Calculations on Na2Mn3SbO8 (P31c) with PBE+U yield a largest spin moment on one atom of 3.900 μB.
With PBE+D3(BJ), we obtain for TiSeTe (P-3m1) a formation energy of -0.79 eV/atom.
Calculations on KCdSb (P4/nmm) ((001) in-plane biaxial strain of +1%) with PBEsol yield a computed band gap of 0.00 eV.
Calculations on Mn6RuPtN2 (P4/mmm) ((110) in-plane biaxial strain of +2%) with SevenNet-0 (machine-learned potential) yield a volume of 11.8 Å³/atom.